amorphous SiO2 with 4.1 OH per nm², reaction O-H* + AlCl3 → O-AlCl2* + HCl at a full inhibitor layer of (dimethylamino)trimethylsilane (bound by SiMe3(NMe2) + H* → SiC3H9* + C2H7N; 2.8 per nm²), less one molecule per cell,, 1.45 nm² cell by ωB97M-V//r²SCAN+rVV10 (remark: not checked against measurements; one patch of a glass that a learned potential made; the slab has a lower form) => transition-state energy (relative to the separated reactants) -0.80 eV, activation barrier (from the adsorbed state) 0.70 eV, shift of the transition-state energy by the inhibitor (inhibited less uninhibited surface, each at its best site) 0.24 eV, reaction energy (from the separated reactants to the adsorbed products) -1.36 eV, reaction energy (from the separated reactants to the separated products) -1.02 eV
amorphous Si3N4 with 4.3 NH2 and 4.3 NH per nm², reaction Mo(PhEt)2 → Mo(PhEt)* + PhEt (Mo(PhEt)2 = bis(ethylbenzene)molybdenum) at a full inhibitor layer of acetylacetone (enol) (bound by Hacac + NH2* → C5H7O2* + NH3; 3.4 per nm²), 1.16 nm² cell by rev-vdW-DF2//r²SCAN+rVV10 (remark: not checked against measurements; from a constrained structure, not a true saddle; its edge-sharing tetrahedra may be unusually reactive; its electronic state is in doubt; one patch of a glass that a learned potential made; the slab has a lower form) => transition-state energy (relative to the separated reactants) 7.28 eV, activation barrier (from the adsorbed state) 8.03 eV, shift of the transition-state energy by the inhibitor (inhibited less uninhibited surface, each at its best site) 6.39 eV